First-principles data

Compound  Space group  Functional  Remark  Result
TlMgGaF$_{6}$  Imma  r2SCAN  -  electron mass (along b) 1.7 m_e; electron mass (along a) 2.4 m_e; electron mass (along c) 3.1 m_e
La$_{2}$Y$_{4}$Sn$_{3}$O$_{2}$  I4/mmm  r2SCAN  metallic, and in good metals electrons carry most of the heat  bulk over shear modulus 1.70; longitudinal sound speed 4.71 km/s; transverse sound speed 2.71 km/s; mean sound speed 3.01 km/s; Debye temperature 303 K; minimum lattice thermal conductivity 0.65 W/(m K)